Computed values

1. ThCr2Si2-type BaCu$_2$S$_2$, +1% (001) biaxial strain: AM05 energy relative to the unstrained cell 1.500 meV/atom, mean in-plane stress, positive in tension 1.226 GPa
2. ordered Mg$_{0.5}$Zn$_{0.5}$O (R$\bar{3}$m), under biaxial strain of +4.5% in the (0001) plane, other dimensions fixed: r2SCAN+D3(BJ) energy relative to the unstrained cell 47.92 meV/atom, mean in-plane stress, positive in tension 16.81 GPa
3. InAl$_2$BN$_4$ (P$\bar{4}$2m), -1% [001] uniaxial strain: PET-MAD-S 1.6 (machine-learned potential) energy relative to the unstrained cell 0.694 meV/atom, uniaxial stress, positive in tension -2.139 GPa
4. ordered AlP$_{0.5}$Sb$_{0.5}$ (P$\bar{4}$m2), +2.4% axial strain along [110] at fixed cross-section: PBEsol energy relative to the unstrained cell 4.283 meV/atom, uniaxial stress, positive in tension 2.366 GPa